Q: What does DFT (PBEsol) give for Rh₃CuGa₄ [I4/mmm, #139]?
A: The energy of formation is -0.5 eV/atom.